* amorphous InGaZnO₄, O atom (bonded to 3 In and 1 Ga; 3.60 Å from the defect) at interstitial H (charge -1; as a hydroxyl; nearest metals Ga at 2.4 Å, Zn at 2.7 Å, In at 2.7 Å, Ga at 2.9 Å and Ga at 3.0 Å): HSE06 on r2SCAN geometries (remark: such values missed their lab check; a learned potential made the glass; metals trap two of the electrons, and in HSE06 such forms are almost never as stable as charge +1; includes a lasting rearrangement of the glass) quadrupole coupling C_Q of ¹⁷O 2.91 MHz
* H atom transfer from adsorbed CH₂CHCH₂ to the Si-terminated NiSi₂(111) surface, leaving CH₂CHCH*: r2SCAN+rVV10//rev-vdW-DF2 (remark: the same calculation in rev-vdW-DF2 missed its lab check) activation barrier from the adsorbed reactant 1.57 eV